- HfZr2Ti5N4 (Amm2): PBEsol ΔHf -1.43 eV per atom
- orthorhombic Nb1 O8 Sn1 V2 (Immm): r2SCAN+rVV10 (remark: doubtful: it includes the strain energy of another functional's geometry) ΔHf -2.53 eV per atom
- Ti2RuAl3 (I-4m2): WC (remark: doubtful: it includes the strain energy of another functional's geometry) ΔHf -0.48 eV per atom
- rhombohedral As2 Ga2 In3 P3 (R3m): MACE-MPA-0 (machine-learned potential) ΔHf -0.29 eV per atom